Calculated properties

formula	symmetry	system	method	remark	result
magnesium cadmium telluride (MgCd4Te5)	R3m, rhombohedral	F_Te defect, Wyckoff position 3a (0, 0, 0.35)	r²SCAN+rVV10 with HSE06 band edges	-	(+/−) transition level above the valence band 1.30 eV; (+/−) transition level below the conduction band 0.49 eV
aluminum nitride (AlN)	-	Au_Al defect	r²SCAN with HSE06 band edges	-	(2+/+) double donor level above the valence band 0.32 eV; (2+/+) double donor level below the conduction band 5.28 eV; (+/0) donor level above the valence band 1.44 eV; (+/0) donor level below the conduction band 4.16 eV; (0/−) acceptor level above the valence band 2.22 eV; (0/−) acceptor level below the conduction band 3.38 eV
zinc gallium selenide (ZnGa2Se4)	P-42m, tetragonal	V_Ga defect	r²SCAN with HSE06 band edges	further charges may be stable	(+/0) donor level above the valence band 0.94 eV; (+/0) donor level below the conduction band 1.23 eV; (0/−) acceptor level above the valence band 1.09 eV; (0/−) acceptor level below the conduction band 1.08 eV; (2−/3−) triple acceptor level above the valence band 1.94 eV; (2−/3−) triple acceptor level below the conduction band 0.23 eV
wolframite-type TaInO4	-	Ta_i defect	HSE06	further charges may be stable	(5+/3+) transition level above the valence band 3.08 eV; (5+/3+) transition level below the conduction band 2.22 eV; (3+/2+) triple donor level above the valence band 3.96 eV; (3+/2+) triple donor level below the conduction band 1.34 eV; (2+/+) double donor level above the valence band 4.01 eV; (2+/+) double donor level below the conduction band 1.29 eV
lithium barium arsenide (LiBaAs)	P-6m2, hexagonal	Li_Ba defect	r²SCAN+rVV10 with HSE06 band edges	-	(0/−) acceptor level above the valence band 0.01 eV; (0/−) acceptor level below the conduction band 1.21 eV
cubic Sc2O3	Ia-3	vacancy of O next to interstitial H	r2SCAN	at or just beyond a band edge in HSE06	(−/2−) double acceptor level above the valence band 4.88 eV
hexagonal La2O3	-	Si_La-Hf_La pair	HSE06	the host may rearrange around Hf_La–Si_La(0)	(2+/0) transition level above the valence band 4.47 eV; (2+/0) transition level below the conduction band 0.83 eV
rutile SnO2	P42/mnm	Ta on Sn's site next to a vacancy of Sn	PBE0	Ta_Sn–v_Sn(+1) can rearrange into a lower defect; the host may rearrange around Ta_Sn–v_Sn(+1); the host may rearrange around Ta_Sn–v_Sn(0); Ta_Sn–v_Sn can rearrange into a lower defect	(+/0) donor level above the valence band 1.74 eV
cadmium zinc telluride (CdZn3Te4)	P-43m, cubic	Te_Cd defect	HSE06	further charges may be stable	(2+/+) double donor level above the valence band 0.30 eV; (2+/+) double donor level below the conduction band 1.74 eV; (+/0) donor level above the valence band 0.51 eV; (+/0) donor level below the conduction band 1.53 eV; (0/2−) transition level above the valence band 1.52 eV; (0/2−) transition level below the conduction band 0.52 eV
cesium thulium sulfide (CsTmS2)	R-3m, rhombohedral	S_i defect	HSE06	4f levels left out	(2+/0) transition level above the valence band 0.45 eV; (2+/0) transition level below the conduction band 2.55 eV; (0/2−) transition level above the valence band 2.99 eV; (0/2−) transition level below the conduction band 0.01 eV
strontium calcium selenide (SrCaSe2)	P4/nmm, tetragonal	Tm_Ca defect	r²SCAN+rVV10 with HSE06 band edges	further charges may be stable; 4f levels left out	(+/0) donor level above the valence band 2.95 eV; (+/0) donor level below the conduction band 0.04 eV
low quartz (SiO2)	-	V_Si defect	HSE06	the host may rearrange around v_Si(-2); v_Si(-3) may not be converged	(2−/3−) triple acceptor level above the valence band 5.40 eV; (2−/3−) triple acceptor level below the conduction band 2.39 eV
ZrPO4F	C2/c, monoclinic	Al_Zr defect	HSE06	further charges may be stable	(0/−) acceptor level above the valence band 0.99 eV; (0/−) acceptor level below the conduction band 5.14 eV
β-Si3N4	P6_3/m, hexagonal	Ti_Si-P_Si pair	HSE06	some electrons of P_Si–Ti_Si(-3) may be the host's own; some electrons of P_Si–Ti_Si(-4) may be the host's own; P_Si–Ti_Si(-4) may not be converged	(3−/4−) transition level above the valence band 5.60 eV; (3−/4−) transition level below the conduction band 0.17 eV
zinc gallium sulfide (ZnGa2S4)	P-42m, tetragonal	N_S defect	HSE06	-	(0/−) acceptor level above the valence band 1.34 eV; (0/−) acceptor level below the conduction band 1.84 eV
strontium yttrium oxide (SrY2O4)	Cmcm, orthorhombic	Y_i defect	DD-RSH-CAM	-	(3+/2+) triple donor level above the valence band 5.62 eV; (3+/2+) triple donor level below the conduction band 0.54 eV
In3GaN4	Cm	Sn on In's site, site 2a at 0.49 0 0.49	DD-RSH-CAM	further charges may be stable	(+/0) donor level above the valence band 0.98 eV; (+/0) donor level below the conduction band 0.00 eV
strontium gallium nitride (Sr3GaN3)	P6_3/m, hexagonal	V_Ga defect	r²SCAN with HSE06 band edges	further charges may be stable	(3+/2+) triple donor level above the valence band 0.91 eV; (3+/2+) triple donor level below the conduction band 0.51 eV
Y3ONS2	C2/m	C on N's site	HSE06	-	(3+/2+) triple donor level above the valence band 0.36 eV; (3+/2+) triple donor level below the conduction band 2.88 eV; (2+/+) double donor level above the valence band 0.89 eV; (2+/+) double donor level below the conduction band 2.35 eV; (+/0) donor level above the valence band 1.16 eV; (+/0) donor level below the conduction band 2.07 eV
bismuth copper sulfide (BiCu3S3)	P2_12_12_1, orthorhombic	H_i defect	HSE06	-	(+/−) transition level above the valence band 0.96 eV; (+/−) transition level below the conduction band 0.75 eV
2H-WS2	P63/mmc	interstitial Na	HSE06	-	(+/0) donor level above the valence band 1.51 eV; (+/0) donor level below the conduction band 0.08 eV
LaV3O9	P21/m	F on O's site, site 4f at 0.28 0.11 0.78	r²SCAN with HSE06 band edges	-	(+/0) donor level above the valence band 2.44 eV; (+/0) donor level below the conduction band 1.76 eV; (0/−) acceptor level above the valence band 4.15 eV; (0/−) acceptor level below the conduction band 0.05 eV
β-SiC	-	V_Si defect	r2SCAN	v_Si can rearrange into a lower defect	(0/−) acceptor level above the valence band 0.99 eV
Ta6Sr3Si4O26	P-62m, hexagonal	F_O defect, 3f site at (0.78, 0, 0)	HSE06	further charges may be stable	(+/0) donor level above the valence band 4.71 eV; (+/0) donor level below the conduction band 0.00 eV